formula, case, functional, remark, result
an O vacancy with added 2 H near the interface of amorphous SiO2 on amorphous InGaZnO4 (model 2), 5.7 Å into the amorphous SiO2 from interface 1, HISS, one site in one model; the passivant doesn't stay bonded at the defect; includes a wider rearrangement of the stack; its depth differs with its charge; not checked against measurements, binding energy (positive if bound) relative to 2 free H atoms (Fermi level at the VBM of amorphous InGaZnO4) 9.54 eV; binding energy (positive if bound) relative to 2 free H atoms (Fermi level at mid-gap of amorphous InGaZnO4) 5.98 eV
O vacancy with 2 added H atoms near the amorphous Al2O3/amorphous InGaZnO4 interface, "2.5 Å deep in a-InGaZnO4, measured from interface 2", HISS, one site in one model; a nearby site is lower; a lower state of another sort isn't counted; a lower structure may be missing; includes a wider rearrangement of the stack; not checked against measurements, binding energy (positive if bound) relative to 2 free H atoms (charge +2 before and after) 6.48 eV
O vacancy with 2 added H atoms near the amorphous Al2O3/amorphous InGaZn4O7 interface, "6.4 Å deep in a-InGaZn4O7, measured from interface 1", HISS, one site in one model; a lower structure may be missing; the passivant doesn't stay bonded at the defect; includes a wider rearrangement of the stack; not checked against measurements, binding energy (positive if bound) relative to 2 free H atoms (Fermi level at the VBM of amorphous InGaZn4O7) 11.38 eV; binding energy (positive if bound) relative to 2 free H atoms (Fermi level at mid-gap of amorphous InGaZn4O7) 7.99 eV